DFT results

unsupported (001) nanosheet comprising 6 cationic layers of m-ZrO2 (P21/c), 2×1 cell, bare, doped with 2 Ga for Zr and 1 O vacancy per 54 Å² cell, dopants in the second cation layer by r2SCAN on r2SCAN+rVV10 geometries (remark: not checked against measurements; the doped film is only metastable) → E_sol per Ga (β-Ga2O3 → monoclinic ZrO2) 0.623 eV per Ga, change in vacuum-level discontinuity on dopant incorporation (surface near the dopants minus remote surface) 0.34 eV